Within PBE, the point defect F_O (next to 2 Hf) in tetragonal HfZrO₄ in P4̄m2, #115 (25% F) is found to have a cell length c of 5.816 angstrom, a mean dopant–neighbour distance over the 2 closest atoms of 2.217 angstrom and a change in average atomic volume of 9.163 %.

Within PBEsol, defect chalcopyrite ZnGa2Se4 in I-4 is found to have a ΔEf of -0.62 eV atom⁻¹.

4H-SiC was studied in MACE-MPA-0 (machine-learned potential), where its ΔEf equals -0.28 eV atom⁻¹. Measurements on SiC (P63mc) find a formation enthalpy of -66.6 kJ/mol (4H).

The (110) surface of CdO in F-43m (9.0 Å film) was studied in PBEsol, where its ionization potential (IP) equals 5.76 eV.

The point defect Fᵢ⁰ in cubic Y₃AlN₄ in P4̄3m, #215 (32-atom cell, from the pure elements) was studied in PBEsol, where its formation energy equals -4.20 eV.

Within PBEsol, the point defect Ag_P⁰ in α-AgCuPO₄ (28-atom cell) (remark: doubtful: the cell isn't fully relaxed) is found to have a total spin moment per cell of 0.441 Bohr magnetons and a maximum site-projected spin moment of 0.215 Bohr magnetons.

Within MEAM (force field), Co3Pd in Pm-3m is found to have a Voigt–Reuss–Hill shear modulus of 163.1 GPa, a Hill-averaged Young's modulus of 410.9 GPa, a frequency of the highest optical mode at Γ in the computed cell of 266.3 cm-1, an alloy formation energy referenced to the Fm3̄m phases of palladium and cobalt of -92.75 meV/atom, a Poisson's ratio (Voigt–Reuss–Hill average) of 0.260 and a longitudinal wave velocity of the polycrystalline aggregate of 7.255 km/s.

A 2D sheet of orthorhombic BN in Fmm2, #42 (4 layers) was studied in rev-vdW-DF2, where its ionization potential (IP) equals 5.86 eV.

Within rev-vdW-DF2, the cubic CaCl₂(110) surface in Fm3̄m, #225 (4.7 Å film) is found to have an ionization potential (IP) of 6.76 eV.

Within rev-vdW-DF2, the point defect Al_B⁰ in monoclinic AlB₂N₃ in Cm, #8 (36-atom cell, from the pure elements) is found to have a formation energy of 1.08 eV.

the rhombohedral GaAlNAs(112̄0) surface in R3m, #160 (3.6 Å film) was studied in PBEsol, where its conduction band minimum below the vacuum level equals 3.54 eV.

Within RPBE, the point defect Sn_In (site 2 of 2) in triclinic CuIn₂Al₃O₈ in P1, #1 (1 in 4) is found to have a DOS within ~0.4 eV of EF of 0.051 states/eV per atom.

Within TPSS, the β-Ge₃N₄(0001) surface in P6₃/m, #176 (4.6 Å film) (remark: doubtful: it includes the strain energy of another functional's geometry) is found to have a surface energy σ of 2.03 J m⁻².

the cubic Rb₂SnBr₆(111) surface (6.4 Å film) was studied in HSE06, where its theoretical bandgap energy equals 2.77 eV.

Within PBE+D3(BJ), a sheet of beta-V2O5 in P21/m (1 layer) (remark: doubtful) is found to have a hole effective mass (harmonic mean over directions) of 4.039 m₀.

Within PBEsol, the (100) surface of CrNbO4 in I-4m2 (3.9 Å film) is found to have a magnetic moment of 0.50 Bohr magnetons per atom.

trigonal Al₃PAsSb in P3m1, #156 was studied in PBE, where its theoretical bandgap energy equals 0.63 eV.

Within WC, Co2AgPd in P2/m is found to have a DOS within ~0.4 eV of EF of 1.180 states/eV per atom, a spin polarisation of the electronic states near the Fermi level of -76.41 % and a maximum site-projected spin moment of 1.833 Bohr magnetons.

Within PBE+D3(BJ), a 2D sheet of orthorhombic W₂S₃Te in Pmn2₁, #31 (1 layer) (remark: doubtful) is found to have a conduction band minimum below the vacuum level of 4.19 eV.

the layered hexagonal AlN(0001) surface (14.6 Å film) was studied in PBE, where its theoretical bandgap energy equals 3.19 eV. Measurements on bulk AlN (wurtzite, P63mc) find a band gap of 6.2 eV (298 K).

Within HSE06@PBE, trigonal BaSr₂Sn₃O₉ in P3̄m1, #164 is found to have a theoretical bandgap energy of 2.55 eV.

Within PBE, the point defect Cuᵢ⁰ in rhombohedral Mg₅S₄Te in R3̄m, #166 (30-atom cell) is found to have a DOS within ~0.4 eV of EF of 0.089 states/eV per atom.

Within r²SCAN, the point defect O_N (site 1 of 2) in rhombohedral Hf₅CN₄ in R3̄m, #166 (25% O) is found to have a DOS within ~0.4 eV of EF of 0.307 states/eV per atom.

The point defect N_O in 1T-Li₂MnO₂ (8.33% N) was studied in PBEsol, where its theoretical width of the largest electronic gap close to EF equals 0.327 eV and its theoretical E_LUMO − E_HOMO equals 0.000 eV.